First-principles data

When C9H9BrN2O4 (#2) is calculated with r²SCAN+rVV10, the m*_DOS (electrons) is 7.8 m₀, the effective density of states in the conduction band at room temperature is 5.4e+20 cm⁻³, the energy separation between the two lowest conduction bands is 0.02 eV, the hole eff. mass is 16 m₀, the mdh* is 8.6 m₀ and the effective valence band density of states (300 K) is 6.3e+20 cm⁻³.
We ran r²SCAN+U on LaMn4O(BO3)3 (#8) and found that its average Bader volume per La atom is 17.8 Å^3, its average Bader volume per Mn atom is 10.5 Å^3, its average Bader volume per B atom is 1.6 Å^3 and its average Bader volume per O atom is 14.1 Å^3.
We ran r²SCAN+U on BaW16O42(P2O7)2 (#12) and found that its real relative permittivity (n² − k²) at 633 nm is 0.90 and its imaginary part of the dielectric function at 633 nm is 0.24.
We ran DFT-r2SCAN on La13Gd3O24 (#1) and found that its stiffness matrix element C44 is 47.6 GPa, its stiffness matrix element C55 is 41.8 GPa, its stiffness matrix element C66 is 41.1 GPa, its stiffness matrix element C14 is -0.4 GPa, its stiffness matrix element C15 is -0.5 GPa and its stiffness matrix element C16 is -0.2 GPa.
We ran r²SCAN+rVV10 on Y6PtBi2 (#189) and found that its formation energy is -0.86 eV atom⁻¹.
We ran DFT-r2SCAN on ordered Ta0.5Nb1.5Ga (#65) and found that its Drude plasma frequency is 3.72 eV, its Fermi velocity vF (rms) is 4.19 ×10⁵ m/s, its ρλ is 15.8 ×10⁻¹⁶ Ω m², its minimum plasma frequency is 3.35 eV, its maximum Drude plasma frequency is 4.16 eV and its product of bulk resistivity and mean free path (ρ0λ) along the optimal axis is 13.3 ×10⁻¹⁶ Ω m².
When antiperovskite Fe3PtN is calculated with DFT-r2SCAN, the formation energy is -0.22 eV atom⁻¹.
When TiPt2Ga2 (#59) is calculated with DFT-r2SCAN, the Ti–Pt nearest-neighbor distance is 2.56 Å and the Pt–Ga nearest-neighbor distance is 2.57 Å.
We ran r²SCAN+rVV10 on ThSnI6 (#163) and found that its stiffness matrix element C11 is 29.2 GPa, its stiffness matrix element C12 is 12.9 GPa, its stiffness matrix element C13 is 14.3 GPa, its stiffness matrix element C33 is 29.2 GPa, its stiffness matrix element C44 is 11.8 GPa and its stiffness matrix element C15 is 1.8 GPa.
When Hf2MnCo (#225) is calculated with DFT-r2SCAN, the Hf–Co nearest-neighbor distance is 2.72 Å and the Hf–Mn nearest-neighbor distance is 2.72 Å.
We ran r²SCAN+rVV10 on C10H10MnN4O10 (#14) and found that its electron effective mass m* is 6.10 m₀.
When C21H14O5 (#2) is calculated with r²SCAN+rVV10, the energy above the ground-state hull is 221 meV/atom, the atomisation energy per atom is 5.43 eV atom⁻¹ and the density is 1.60 g/cm³.